{"compound": "Sn3GeS4Se4", "system": "2D sheet", "method": "DFT-PBE", "remark": "doubtful: the cell and its end members may not have kept one structure", "mixing enthalpy ΔH_mix with respect to SnSSe and GeSSe in the same 2D structure [meV per atom]": 13.15}
{"compound": "LiBC5", "space_group": "Amm2", "system": "(010) surface, 11.5 Å film", "method": "DFT-PBEsol", "CBM depth below vacuum [eV]": 5.02}
{"compound": "tetragonal SnSi2CGe2(100) slab", "space_group": "I-4m2", "system": "7.3 Å film", "method": "PET-OMAD-S (machine-learned potential)", "specific surface energy [J m-2]": 0.58}
{"compound": "trigonal GaAlNAs", "space_group": "P3m1", "system": "neutral V_N center, 36-atom cell, from the pure elements", "method": "PET-OMat-S (machine-learned potential)", "defect formation enthalpy ΔHf [eV]": 1.50}